a shorted capacitor of polar (Pca21) Hf0.5Zr0.5O2 (001) between W(110) electrodes, 8 cation planes thick, ordered alloy, bcc W strained to fit the film, abrupt single-domain model, polarization counted from cubic fluorite, with 1/2 O added and 1/2 H added for each outermost cation at its top interface, polarized toward the top interface / r2SCAN+rVV10 (remark: not checked against measurements) / out-of-plane electric field in the film (negative if it opposes the polarization) 0.4 MV/cm